rev-vdW-DF2//r2SCAN+rVV10 run on fluorinated m-HfO2(-111), F areal density 18.3 × 10¹⁴ cm⁻², reaction HfH3* + F* → Hf vacancy + HfH3F(g) at a top Hf atom (originally bonded to 6 F; already out on the surface, 6.3 Å from its lattice site), rebuilt surface geometry, in-plane cell area 1.31 nm² (remark: not checked against measurements; includes a rearrangement of the surface; the surface has many rebuilt forms, and lower ones may exist; the surface is metastable, as it has a lower form) finished: desorption energy of the etch product = 2.90 eV